Simulation summary

Crystal; Symmetry; Case; Theory; Remark; Result
orthorhombic Co-Cu compound Co₅Cu₂ (100); Immm; 3.7 Å thick film; PBEsol; -; "DOS within ~0.2 eV of E_F 1.358 states/eV per atom; spin polarization P close to the Fermi level -71.44 %; largest local magnetic moment (spin contribution) 1.903 μ_B"
MoSi2-type CuZr₂ (110); -; 6.8 Å thick film; PBEsol; -; DOS within ~0.2 eV of E_F 1.368 states/eV per atom
trigonal Y-Zn-Ga compound Y₃ZnGa₂ (101̄0); P3̄m1; 4.3 Å thick film; HSE06; doubtful; DOS within ~0.2 eV of E_F 0.620 states/eV per atom
tetragonal Ru-Rh-Ga compound RuRh₂Ga₃ (101); P4/mmm; 8.5 Å thick film; HISS; -; DOS within ~0.2 eV of E_F 0.292 states/eV per atom
hexagonal LaIrGe (lanthanum iridium germanide); P6₃/mmc; (112̄0) surface, 6.4 Å thick film; HISS; -; DOS within ~0.2 eV of E_F 0.819 states/eV per atom
tetragonal Fe-Ni-Ga compound Fe₂NiGa; I4/mmm; -; BEEF-vdW; -; "DOS within ~0.2 eV of E_F 0.787 states/eV per atom; Fermi-surface average of v_F 3.286 10⁵ m/s; spin polarization P close to the Fermi level -32.42 %; largest local magnetic moment (spin contribution) 2.220 μ_B"
MgSc3Fe2; P4/mmm; (101) surface, 11.9 Å film; HSE12s; -; "DOS within ~0.2 eV of E_F 0.418 states/eV per atom; spin polarization P close to the Fermi level 14.03 %; largest local magnetic moment (spin contribution) 3.334 μ_B"
orthorhombic Ta-Pt compound TaPt₅ (010); Cmmm; 5.9 Å thick film; r2SCAN+SOC; -; DOS within ~0.2 eV of E_F 0.567 states/eV per atom
tetragonal Ta-Nb compound Ta₂Nb; I4/mmm; -; r2SCAN; -; "DOS within ~0.2 eV of E_F 1.357 states/eV per atom; Fermi-surface average of v_F 5.003 10⁵ m/s"
Ti-Ag compound TiAg; -; (101) slab, thickness of about 14 Å, with substitution of the outermost Ag by Cu; BLYP; -; DOS within ~0.2 eV of E_F 0.744 states/eV per atom
tetragonal Sc-Ta compound Sc₈Ta (001); I4/mmm; 4.5 Å thick film; r2SCAN; -; DOS within ~0.2 eV of E_F 1.985 states/eV per atom
Y2IrNi; Amm2; -; TM; -; "DOS within ~0.2 eV of E_F 0.687 states/eV per atom; Fermi-surface average of v_F 3.609 10⁵ m/s"